crystal & space group & system & theory & result \\
\hline
Ti2ZrGeO8 & Cmm2 & (010) face, 9.9 Å film & r2SCAN+rVV10 & theoretical smallest direct gap 1.482 eV \\
Sn4Au3 & - & film, in (100) orientation,, about 8 Å thick (on the ordered crystal's own axes) & MVS & work function 4.44 eV \\